Simulation summary

HSE06 run on oxygen vacancy in amorphous In–Ga–O (In:Ga = 1:1), 180-atom sample no. 5, Fermi level at the conduction band minimum, against ½O2 (remark: a learned potential made the glass; not checked against measurements) finished: formation energy at the most stable site in charge state +2 = 2.11 eV, formation energy at the most stable site in charge state 0 = 2.55 eV
HSE06 run on MgO, vacancy–N complex (VMg–NO), in its lowest form at each charge (remark: the supercell may bias an open shell's anisotropy; not checked against measurements) finished: (dE_f/dε_∥)_min over orientations, (001) biaxial strain, tension positive, q = +1, EF = E_VBM = -144 meV/%, maximum dE_f/dε over defect orientations for biaxial tensile strain in the (001) plane, q = +1, EF at the VBM = -56 meV/%, dE_f/dε for uniaxial stress ∥ [110] (ε > 0 in tension, q = +1, EF = E_VBM, min. over orientations) = -69 meV/%, upper limit over orientations of the formation energy vs. tensile strain slope, uniaxial stress along [110], charge +1, Fermi energy at the valence band edge = 9 meV/%
r2SCAN+rVV10 run on one Pd atom on free-standing graphene with a divacancy whose 4 rim atoms are alternately substituted by N and O, at the transition state for passing through (remark: the spin state depends on the k-mesh) finished: Hirshfeld-partitioned spin magnetization on Pd = 0.73 μ_B, total spin moment of the cell = 1 μ_B
r2SCAN with semicore states run on InGaZnO4 in a low-density amorphous state at 5.53 g/cm³, Zn atom (bonded to 5 O at 1.92 to 2.24 Å), defect-free, quenched sample 6 (remark: such values missed their lab check; a learned potential made the glass) finished: ⁶⁷Zn quadrupolar coupling constant C_Q = -23.7 MHz
HSE06 on r2SCAN geometries run on cubic InP (F-43m), substitutional Ca on the In sublattice at an anti-phase boundary on (110), after sliding sideways from the ideal structure, charge -1 (remark: not checked against measurements; the reference site may not be converged) finished: E_seg at the site nearest the fault plane, negative for binding = 0.785 eV, E_seg at the most stable site near the fault, negative for binding = -0.183 eV
ωB97X-D3(BJ) run on gaseous B(allyl)Cl2⁺, doublet, cation of: (allyl)dichloroborane finished: zero-point vibrational energy = 2.083 eV
LAK on r2SCAN geometries run on amorphous indium gallium zinc oxide with an atomic ratio of In:Ga:Zn = 4:2:3, Zn atom (bonded to 5 O at 1.94 to 2.42 Å), defect-free, quenched sample 2 (remark: such values missed their lab check; a learned potential made the glass; the sign means little, as η is near 1) finished: ⁶⁷Zn quadrupolar coupling constant C_Q = -17.1 MHz
B2GP-PLYP-D3(BJ)//ωB97X-D3(BJ) run on gas-phase dissociative ionization e⁻ + OsMe → Os⁺ + CH3 + 2 e⁻ (remark: not checked against measurements) finished: thermodynamic energy threshold E_thr at 0 K = 10.88 eV